First-principles data

- Cl on O's site in a stack of amorphous HfO₂ between TiN(001) electrodes, 2.4 Å from the outermost atomic plane of the electrode at interface 1, coordinated by 2 Hf and 1 Ti, 8.6×10¹³ cm⁻²: LAK (remark: one site in one model) number of Bader electrons that the electrode gains from the defect 0.47, Bader charge of the Cl atom -0.74 e
- interstitial Cl atom in a stack of amorphous HfO₂ and amorphous SiO₂ contacted on both sides by TiN(001) electrodes, with 1.7 additional O atoms per square nanometre, 2.3 Å from the electrode's outer plane at interface 1 (with the amorphous HfO2), 8.6×10¹³ per cm²: DFT-PBEsol (remark: one site in one model; the defect moves or rebonds away from this site) number of Bader electrons that the electrode gains from the defect -0.45, Bader charge of the Cl atom -0.69 e
- an O vacancy in a stack of monoclinic HfO2(010) between Mo(110) electrodes, 4.1 Å from the electrode's outer plane at interface 2, in the monoclinic HfO2, at a site bonded to 4 Hf, 9.4×10¹³ per cm²: DFT (r2SCAN) (remark: one site in one model; only metastable here) number of Bader electrons that the electrode gains from the defect 0.03, shortest distance across the vacancy, Hf-Hf 3.29 Å
- interstitial N in a stack of amorphous ZrO2 between TiN(001) electrodes with 5.2 more O per nm², 0.9 Å from the electrode's outer plane at interface 1, 8.6×10¹³ per cm²: hybrid DFT (HSE06) (remark: one site in one model) number of Bader electrons that the electrode gains from the defect -0.98, Bader charge of the N atom -1.04 e
- interstitial oxygen in a stack of amorphous Al₂O₃ sandwiched between Ru(0001) electrodes, 3.6 Å from the outermost electrode plane at interface 1, in a-Al₂O₃, 10.5×10¹³ cm⁻²: hybrid DFT (HSE06) (remark: one site in one model; the defect moves or rebonds away from this site; run without spin) number of Bader electrons that the electrode gains from the defect -1.02, length of the O atom's shortest bond, to Al 1.760 Å, Bader charge of the O atom -1.73 e
- O vacancy in Ti₃AlC(001)/m-HfO₂(001)/Ti₃AlC(001), in monoclinic HfO₂, 4.1 Å from the outermost electrode layer at interface 1, site with 4 Hf nearest neighbours, areal density 7.5×10¹³ cm⁻²: LAK (remark: one site in one model) number of Bader electrons that the electrode gains from the defect -0.08